First-principles data

Q: What does TASK give for N-on-O substitutional defect near the amorphous SiO2/amorphous InGaZnO4 heterointerface (z = 6.5 Å into amorphous InGaZnO4, with z = 0 at interface 1) (remark: one site in one model; includes a wider rearrangement of the stack; an unsure charge correction; the same calculation in HSE06 missed its lab check)?
A: The (+4/-1) charge transition level above the VBM of amorphous InGaZnO4 is 1.26 eV.